Computed values

Task: estimate the PBEsol result for a (010) film of Cu2Al3 (about 9 Å thick ({331} on the underlying cubic axes), with Mg for the outermost Al).
Answer: average distance from each atom to its closest neighbor 2.544 Å, z_max − z_min of the atomic positions 8.446 Å and nearest-neighbour distance from a substitution site to the rest of the slab 2.669 Å

Task: estimate the MACE-MPA-0 (machine-learned potential) result for orthorhombic IrPtGe2 [Pmn21].
Answer: Hill-averaged shear modulus G_H 61.80 GPa and modulus of elasticity (Hill average) 164.7 GPa